First-principles data

* ZrTaB4 in P6/mmm: r²SCAN plasma energy ħω_p 7.38 eV, rms band velocity at the Fermi level 9.77 ×10⁵ m/s, λ × ρ0 8.98 ×10⁻¹⁶ Ω m², smallest principal plasma frequency 7.02 eV, ħω_p (max) 7.55 eV, ρ0λ along the best axis 8.56 ×10⁻¹⁶ Ω m²
* IrPt in R-3m, No. 166: r²SCAN plasma energy ħω_p 7.80 eV, rms band velocity at the Fermi level 5.24 ×10⁵ m/s, λ × ρ0 4.66 ×10⁻¹⁶ Ω m², smallest principal plasma frequency 6.81 eV, ħω_p (max) 8.25 eV, ρ0λ along the best axis 4.16 ×10⁻¹⁶ Ω m²
* NiCuZnGa in F-43m, No. 216: r²SCAN plasma energy ħω_p 8.14 eV, rms band velocity at the Fermi level 9.82 ×10⁵ m/s, λ × ρ0 7.32 ×10⁻¹⁶ Ω m²
* Rb4Zn7As7 in Cmcm, No. 63: r2SCAN+rVV10 plasma energy ħω_p 1.93 eV, rms band velocity at the Fermi level 5.97 ×10⁵ m/s, λ × ρ0 83.0 ×10⁻¹⁶ Ω m², smallest principal plasma frequency 0.14 eV, ħω_p (max) 3.30 eV, ρ0λ along the best axis 29.1 ×10⁻¹⁶ Ω m²